An O atom (bonded to 2 In and 1 Ga at 1.95 to 2.13 Å) in InGaZnO₄ with an amorphous structure (quenched sample no. 8, free of defects) was studied in HSE06 on r2SCAN geometries (remark: such values missed their lab check; a learned potential made the glass), where its C_Q(¹⁷O) equals 3.11 MHz.